Calculated properties

Within r2SCAN meta-GGA, an O atom (neighbours Ga at 1.84 Å (which has 4 O), Zn at 2.06 Å (5 O), In at 2.10 Å (5 O); 3.33 Å from the defect) at an O vacancy (charge +1; the missing O was bonded to 3 In and 1 Zn; nearest metals Zn at 1.8 Å, In at 2.2 Å, In at 2.4 Å, In at 2.5 Å and Zn at 3.0 Å) in InGaZnO4 in the amorphous phase (remark: a learned potential made the glass; this form is never the stable one in HSE06) is found to have a net s spin on the atom (in its PAW sphere) of 0.004 electrons and a net p spin on the atom (in its PAW sphere) of 0.050 electrons.